Crystal  Theory  Remark  Result
breakdown of CNH already adsorbed on Al-terminated Ni2Al3(10-11) into NH* and adsorbed C  harmonic transition-state theory on optB88-vdW//rev-vdW-DF2  the same calculation in rev-vdW-DF2 missed its lab check on barriers  log10 k_fwd (s⁻¹) at 200 °C 3.6; log10 k_fwd (s⁻¹) at 300 °C 5.3; log10 k_fwd (s⁻¹) at 400 °C 6.4; common logarithm of the rate constant of the back reaction in s⁻¹ per site, at 300 °C and unit coverages -9.6
elementary step Ir(CH2CHCH2)* + * → Ir(CH2CHCH)* + H* on Ir(100)  harmonic transition-state theory on r2SCAN+rVV10//rev-vdW-DF2  the same calculation in rev-vdW-DF2 missed its lab check on barriers  log10 k_fwd (s⁻¹) at 200 °C 11.1; log10 k_fwd (s⁻¹) at 300 °C 11.4; log10 k_fwd (s⁻¹) at 400 °C 11.7; common logarithm of the rate constant of the back reaction in s⁻¹ per site, at 300 °C and unit coverages 7.2
reaction RhCp(CO)2* + O* → RhCp(CO)* + CO2* on Rh(100)  harmonic transition-state theory on optB88-vdW//rev-vdW-DF2  the same calculation in rev-vdW-DF2 missed its lab check on barriers; an adsorbate's ring lies on the surface, and has nearly left its metal; only an estimate, as no saddle converged  log10(kf/s⁻¹) at 200 °C, per site at unit coverages -0.7; log10(kf/s⁻¹) at 300 °C, per site at unit coverages 1.5; log10(kf/s⁻¹) at 400 °C, per site at unit coverages 3.1
the reaction CH3OH* → CH3* + OH* on Co/Si-terminated CoSi2(110)  harmonic transition-state theory on optB88-vdW//rev-vdW-DF2  the same calculation in rev-vdW-DF2 missed its lab check on barriers  log10 k_fwd (s⁻¹) at 200 °C 3.4; log10 k_fwd (s⁻¹) at 300 °C 5.3; log10 k_fwd (s⁻¹) at 400 °C 6.6; common logarithm of the rate constant of the back reaction in s⁻¹ per site, at 300 °C and unit coverages -7.1; common logarithm of the reaction probability per molecule striking the surface from the gas at 300 °C -5.1